DFT results

TiN(100) with O on N sites, 2.8 per nm², starting from the bare surface, recoil ejection of Ti from the surface, Ti kicked along the outward surface normal with 8.224 eV, bonded by 3 Ti-N and 2 Ti-O bonds, 0.22 Å beneath the topmost atom, 0.71 nm² supercell, T = 0 K, single trajectory by r2SCAN molecular dynamics -> kinetic energy of Ti along the surface normal at t = 108.16 fs 0.83 eV, kinetic energy of Ti along the surface normal at t = 136.23 fs 0.68 eV, kinetic energy of Ti along the surface normal at t = 167.1 fs 0.60 eV